Relaxed structures from a DFT study of the aqueous cleavage of the Si-N bond of Si(OSiH3)3-NHSiH3 (a cluster model of silicon oxynitride) by OH⁻ with N(CH3)4⁺; 3 further explicit waters, its parts already together

They can include metastable forms and fragments. Learned potentials proposed many of the starting structures.

The reactants' complex (4 C, 32 H, 2 N, 7 O and 5 Si atoms, singlet), relaxed in B3LYP-D4 in a continuum of water:
50
pbc="F F F"
Si -3.061 -2.981 -0.934
O -2.443 -1.683 -0.115
Si -1.027 -1.204 0.557
O -0.74 -2.083 1.897
Si -1.28 -3.179 3.001
O 0.139 -1.551 -0.542
Si 1.375 -2.633 -0.739
N -1.054 0.425 0.978
Si -1.2 1.092 2.561
O -1.543 1.983 -1.282
C 4.198 2.315 0.075
N 2.785 1.823 0.151
C 1.875 2.966 0.487
C 2.68 0.769 1.212
C 2.383 1.241 -1.17
O -0.583 0.203 -2.895
O -3.228 -0.412 -3.533
O -3.87 0.842 -1.072
H -4.451 -2.654 -1.315
H -3.045 -4.166 -0.042
H -2.243 -3.265 -2.135
H -0.837 -2.741 4.344
H -0.704 -4.508 2.689
H -2.76 -3.252 2.955
H 2.35 -2.502 0.368
H 2.025 -2.322 -2.031
H 0.832 -4.013 -0.76
H -1.169 1.102 0.184
H -2.27 0.426 3.35
H -1.526 2.532 2.419
H 0.055 0.97 3.349
H -1.427 2.929 -1.441
H 4.259 3.079 -0.709
H 4.85 1.467 -0.166
H 4.471 2.743 1.047
H 2.162 3.364 1.467
H 0.845 2.594 0.509
H 1.983 3.735 -0.287
H 3.348 -0.059 0.948
H 2.974 1.21 2.171
H 1.641 0.424 1.252
H 2.456 2.025 -1.933
H 1.353 0.88 -1.091
H 3.062 0.413 -1.406
H -0.912 0.961 -2.293
H -0.237 -0.457 -2.272
H -3.607 0 -2.726
H -2.26 -0.285 -3.397
H -3.625 0.073 -0.531
H -2.999 1.366 -1.152

The products' complex (4 C, 32 H, 2 N, 7 O and 5 Si atoms, singlet), relaxed in B3LYP-D4 in a continuum of water:
50
pbc="F F F"
Si 2.121 -1.702 -1.218
O 1.314 -0.722 -0.176
Si 0.595 -0.629 1.296
O -0.313 0.747 1.224
Si -1.054 1.883 2.154
O -0.46 -1.889 1.358
Si -1.924 -2.403 1.891
N 1.92 2.593 -0.111
Si 3.035 2.182 -1.375
O 1.62 -0.611 2.5
C -2.884 0.379 -1.166
N -2.045 0.012 -2.353
C -1.64 -1.427 -2.247
C -0.821 0.879 -2.387
C -2.836 0.216 -3.609
O 2.918 1.799 2.505
O 0.457 -0.976 4.877
O 3.532 -2.457 2.556
H 3.524 -1.887 -0.779
H 2.099 -1.07 -2.556
H 1.456 -3.027 -1.288
H -2.51 1.852 1.882
H -0.816 1.616 3.594
H -0.52 3.219 1.801
H -2.669 -3.001 0.758
H -1.739 -3.425 2.949
H -2.699 -1.262 2.441
H 1.618 3.568 -0.078
H 3.997 3.306 -1.493
H 3.763 0.945 -1.007
H 2.406 1.954 -2.705
H -0.144 -0.222 4.968
H -2.28 0.241 -0.263
H -3.184 1.429 -1.263
H -3.764 -0.273 -1.145
H -1.001 -1.674 -3.103
H -2.545 -2.045 -2.254
H -1.096 -1.568 -1.308
H -0.224 0.602 -3.262
H -0.251 0.711 -1.469
H -1.139 1.926 -2.455
H -3.73 -0.418 -3.564
H -2.21 -0.066 -4.463
H -3.119 1.273 -3.674
H 2.478 0.911 2.552
H 2.642 2.146 1.625
H 3.316 -3.03 3.306
H 0.902 -0.83 3.994
H 1.099 1.994 -0.01
H 2.804 -1.769 2.545

An intermediate (4 C, 32 H, 2 N, 7 O and 5 Si atoms, singlet), relaxed in B3LYP-D4 in a continuum of water:
50
pbc="F F F"
Si -0.51 2.449 1.823
O -0.386 2.036 0.247
Si -1.275 0.771 -0.657
O -2.146 -0.474 -1.563
Si -3.386 -0.641 -2.595
O -1.914 0.21 0.801
Si -2.83 -1.093 1.186
N 0.22 0.127 -1.298
Si 0.33 -1.41 -2.09
O -2.157 1.974 -1.478
C 0.789 -1.772 1.895
N 2.204 -1.475 2.291
C 2.219 -0.856 3.656
C 2.994 -2.749 2.311
C 2.813 -0.525 1.305
O 1.161 3.689 -1.334
O 0.874 1.916 -3.545
O -1.765 2.601 -4.126
H -0.047 1.39 2.754
H 0.368 3.633 2.032
H -1.89 2.845 2.214
H -3.071 -0.103 -3.947
H -4.623 0.037 -2.121
H -3.688 -2.09 -2.745
H -3.02 -1.058 2.659
H -2.163 -2.372 0.837
H -4.171 -1.059 0.55
H 1.071 0.456 -0.846
H 1.789 -1.678 -2.254
H -0.223 -2.561 -1.332
H -0.26 -1.414 -3.451
H -1.986 2.326 -3.203
H 0.356 -2.455 2.635
H 0.794 -2.24 0.905
H 0.231 -0.831 1.866
H 1.635 0.071 3.622
H 1.773 -1.564 4.364
H 3.26 -0.644 3.93
H 2.537 -3.43 3.039
H 4.025 -2.514 2.601
H 2.969 -3.189 1.307
H 2.214 0.392 1.287
H 2.81 -0.999 0.317
H 3.84 -0.307 1.621
H 1.142 3.195 -2.18
H 0.62 3.122 -0.735
H 0.654 1.273 -2.832
H -0.011 2.177 -3.89
H -2.214 1.954 -4.692
H -1.953 2.858 -1.141
